First-principles data

Cu (space group Fm-3m) by TASK (remark: not checked against measurements) => product ρλ of resistivity and mean free path (constant mean free path) 6.57 ×10⁻¹⁶ Ω m²
Cu$_2$O(100) with 5.6×10¹⁴ cm⁻² bridging OH (copper native oxide model), reaction O-H* + HfI4 → O-HfI3* + HI, 1.43 nm² periodic slab model by HSE06-D3(BJ)//r²SCAN+rVV10 (remark: r2SCAN+rVV10 missed its lab check on barriers) => transition-state energy (relative to the separated reactants) -0.97 eV
hydroxylated α-Al2O3(1-102), with 4.1 terminal OH and 4.1 bridging OH per nm², C atom (in C3H9Si; bonded to 3 H and Si; one of 3 alike) of the adsorbed product of the step O-H* + SiMe3(NMe2) → O-SiMe3* + HNMe2, coverage 0.82 per nm² by PBEsol ΔSCF on r²SCAN+rVV10 geometries (remark: its lab check passed, but had no case like this; the product may have lower forms) => core-level C 1s binding energy (from the vacuum level of the adsorbate-free surface, calibrated to one measured line) 288.72 eV
Ruddlesden-Popper Sr5Ti4O13, (001) film at -2% biaxial strain, space group Ccce, the ideal Ruddlesden-Popper cell's axes a ≤ b by GGA-PBEsol (remark: the same calculation in PBEsol on the r2SCAN+rVV10 structure missed its lab check) => optical permittivity along a 5.92, optical permittivity along b 5.92, optical permittivity along c 5.61
gaseous As(OH), name: hydroxoarsenic by ωB97M-V without VV10//ωB97X-D3(BJ) (remark: not checked against measurements) => mean static electronic polarizability 5.49 Å³
neutral Si atom interacting with a neutral Hf atom in vacuum, lowest potential curve found, separated-atom asymptote set to zero by scalar-relativistic ωB97M-V (remark: not checked against measurements; lacks spin-orbit coupling, which matters here) => interaction energy (1.5 Å apart) 12.07 eV, interaction energy (1.6 Å apart) 7.173 eV, interaction energy (1.8 Å apart) 1.380 eV, interaction energy (2 Å apart) -1.353 eV, interaction energy (2.2 Å apart) -2.293 eV
amorphous InGaZnO_x (In/Ga/Zn molar ratio 2/2/1), O atom (bonded to 2 In and 1 Ga; 3.84 Å from the defect) at interstitial H (charge -1; as a hydroxyl; nearest metals Ga at 2.7 Å, Zn at 2.7 Å, In at 2.9 Å, In at 2.9 Å and In at 3.1 Å) by r²SCAN (remark: such values missed their lab check; a learned potential made the glass; metals trap two of the electrons, and in HSE06 such forms are almost never as stable as charge +1) => quadrupole coupling C_Q of ¹⁷O 5.08 MHz, field-gradient asymmetry η 0.53
otherwise H-passivated (110) surface of Si, band of the bend of SiH bonded to three Si (6 modes per cell) at the reacting site before the step SiHCl3(g) → SiCl3* + H* (at two bonded surface atoms (bare Si and bare Si)), slab model with a cell area of 1.3 nm² by r²SCAN+rVV10 => harmonic wavenumber (intensity-weighted mean) 624 cm-1, harmonic wavenumber with D in place of H 466 cm-1
NiSi(010) (clean surface, Pnma indexing, b = shortest axis), F atom (bonded to Mo; 3.0 Å above the adsorbate-free surface's top heavy atom) of intact adsorbed MoF6, adsorbed at an areal density of 0.89/nm² by r²SCAN ΔSCF on r²SCAN+rVV10 geometries (remark: its lab check passed, but had no case like this; the thin slab distorts; the surface is metastable, as it has a lower form; partly dissociated, with a bond stretched by over 18%; at best metastable, as a reacted form is lower) => core-level F 1s binding energy (from the Fermi level, calibrated to one measured line) 684.00 eV
a-InGaZnO$_4$ model prepared by cooling at 3 K/ps, O atom (bonded to 2 Ga and 1 Zn at 1.84 to 1.97 Å), pristine, quenched model 4 by HSE06 on r²SCAN geometries (remark: such values missed their lab check; a learned potential made the glass) => quadrupole coupling C_Q of ¹⁷O 5.61 MHz
B4 ZnO, Fe replacing Zn (FeZn), charge state +1, 5 unpaired electrons by HSE => distance from Fe to O (the 4 nearest O) 1.90 Å, stretching force constant between Fe and O (the 4 nearest O) 10.1 eV/Å²
the gas-phase reaction Mo(C6H6)2 → Mo(C6H6) + C6H6 by PBE0-D3(BJ) => Mo-C distance to the leaving ligand in the reactant 2.266 Å, total Wiberg-Mayer bond order to the leaving ligand 2.04, Bader charge on the leaving ligand in the reactant -0.47 e, electronic dissociation energy to unrelaxed fragments 386 kJ/mol
monoclinic Hf$_{0.5}$Zr$_{0.5}$O$_2$ (P21/c) with uncompensated O vacancies on 1.56% of O sites, coherent with the (001) plane of the polar phase at +2% biaxial strain, in its own most stable orientation, one SQS supercell (Hf$_{16}$Zr$_{16}$O$_{63}$) by r²SCAN (remark: not checked against measurements) => calculated band gap (counting any defect levels) 1.75 eV
the aqueous reaction HF + H8Si4 (SMILES [SiH2]1[SiH2][SiH2][SiH2]1) → SiH2F(SiH2SiH2SiH3), undissociated molecules at 1 mol/L in pure water, no explicit solvent by DLPNO-CCSD(T)/CBS//B3LYP-D4 plus ωB97M-V/SMD solvation (remark: checked against only a few measurements; the continuum hydrates HF too weakly) => Gibbs energy of reaction at 25 °C -122.6 kJ/mol
CuAu-type MgIn by r²SCAN (remark: not checked against measurements) => Fermi surface area summed over both spins 37.9 Å⁻², mean Fermi velocity 15.3 ×10⁵ m/s, density of states at the Fermi level 0.364 states/(eV atom)
Al (space group Fm$\bar{3}$m), F diffusing interstitially, exposed to F$_2$ at 1 bar, extrapolated from infinite dilution, ignoring compound formation by r²SCAN+rVV10 + harmonic transition-state theory on rescaled r²SCAN geometries and vibrations (remark: not checked against measurements; beyond the dilute limit, so only a formal value) => log10 of the permeability in atoms/(m s) (100 °C) 40.2, log10 of the permeability in atoms/(m s) (400 °C) 30.6, log10 of the permeability in atoms/(m s) (800 °C) 26.1